{"compound": "Gd3AlCrS7", "space_group": "P1", "method": "DFT-r2SCAN", "1D u_rms(Gd) at 298 K [Å]": 0.093, "1D u_rms(Al) at 298 K [Å]": 0.089, "1D u_rms(Cr) at 298 K [Å]": 0.092, "1D u_rms(S) at 298 K [Å]": 0.092}
{"compound": "MgMnSbO6", "space_group": "P-31c", "method": "r2SCAN+U", "1D u_rms(Mg) at 298 K [Å]": 0.085, "1D u_rms(Mn) at 298 K [Å]": 0.069, "1D u_rms(Sb) at 298 K [Å]": 0.070, "1D u_rms(O) at 298 K [Å]": 0.083}
{"compound": "NiZrF6", "space_group": "R-3", "method": "r2SCAN+U", "1D u_rms(Ni) at 298 K [Å]": 0.085, "1D u_rms(Zr) at 298 K [Å]": 0.082, "1D u_rms(F) at 298 K [Å]": 0.126}
{"compound": "Li2TaO3", "space_group": "Immm", "method": "DFT-r2SCAN", "1D u_rms(Li) at 298 K [Å]": 0.106, "1D u_rms(Ta) at 298 K [Å]": 0.064, "1D u_rms(O) at 298 K [Å]": 0.075}